Crystal & System & Functional & Remark & Bare-substrate work function [eV] \\
\hline
adsorbate-free W(110) surface & ordered monolayer of the carboxylic acid C13H26O2 (R-COOH → RCOO* + ½ H2, R = dodecyl), 3.54 molecules/nm², 1 per cell & optB88-vdW on rev-vdW-DF2 geometries & not checked against measurements; noisy by about 0.05 eV & 5.06 \\
adsorbate-free Ru(0001) surface & ordered monolayer of the alkyne C20H38 (R-C≡CH → RCC* + ½ H2, R = octadecyl), 5.29 molecules/nm², 1 per cell & optB88-vdW on rev-vdW-DF2 geometries & not checked against measurements; noisy by about 0.05 eV & 5.31 \\
clean TiN(100) surface & ordered monolayer of the phosphonic acid C18H39O3P (R-PO(OH)2 → RPO3* + H2, R = octadecyl), 3.2 molecules/nm², 2 per cell & optB88-vdW on rev-vdW-DF2 geometries & not checked against measurements; noisy by about 0.05 eV & 3.19 \\
adsorbate-free Cu(111) surface & ordered monolayer of the thiol C11H25NS (R-SH → RS* + ½ H2, R = 11-aminoundecyl), 5.21 molecules/nm², 2 per cell & BEEF-vdW on rev-vdW-DF2 geometries & not checked against measurements & 4.99 \\
adsorbate-free Mo(110) surface & ordered monolayer of the carboxylic acid C13H10O2 (R-COOH → RCOO* + ½ H2, R = biphenyl-4-yl), 3.58 molecules/nm², 1 per cell & optB88-vdW on rev-vdW-DF2 geometries & not checked against measurements; noisy by about 0.05 eV & 4.85 \\
adsorbate-free Ag(111) surface & ordered monolayer of the thiol C12H10S (R-SH → RS* + ½ H2, R = biphenyl-4-yl), 3.47 molecules/nm², 1 per cell & rev-vdW-DF2 & not checked against measurements & 4.76 \\
adsorbate-free Ta(110) surface & ordered monolayer of the carboxylic acid C9H18O2 (R-COOH → RCOO* + ½ H2, R = octyl), 4.35 molecules/nm², 1 per cell & optB88-vdW on rev-vdW-DF2 geometries & not checked against measurements; noisy by about 0.05 eV & 4.99 \\
bare Rh(111) & ordered monolayer of the thiol C8H18S (R-SH → RS* + ½ H2, R = octyl), 4.02 molecules per nm², 1 per cell & optB88-vdW on rev-vdW-DF2 geometries & not checked against measurements; noisy by about 0.05 eV & 5.45 \\
adsorbate-free Ir(111) surface & ordered monolayer of the phosphonic acid C8H19O3P (R-PO(OH)2 → RPO3H* + ½ H2, R = octyl), 3.93 molecules/nm², 1 per cell & r²SCAN+rVV10 on rev-vdW-DF2 geometries & not checked against measurements & 5.63 \\
adsorbate-free Au(111) surface & ordered monolayer of the alkyne C20H38 (R-C≡CH → RCC* + ½ H2, R = octadecyl), 3.92 molecules/nm², 2 per cell & optB88-vdW on rev-vdW-DF2 geometries & not checked against measurements; noisy by about 0.05 eV; without the herringbone reconstruction & 5.51 \\
adsorbate-free Co(0001) surface & ordered monolayer of the phosphonic acid C4H11O3P (R-PO(OH)2 → RPO3* + H2, R = butyl), 4.76 molecules/nm², 1 per cell & optB88-vdW on rev-vdW-DF2 geometries & not checked against measurements; noisy by about 0.05 eV & 5.24 \\